[DFT (r2SCAN)] LuB2C (Pbam): bulk modulus = 195 GPa
[DFT (r2SCAN)] aphthitalite (tripotassium sodium disulfate): bulk modulus = 38 GPa
[r2SCAN+U] NiYF₅ (C2/c, monoclinic): bulk modulus = 100 GPa
[DFT (r2SCAN)] Co₂La₃B₂N₃ (I4/mmm, tetragonal): bulk modulus = 161 GPa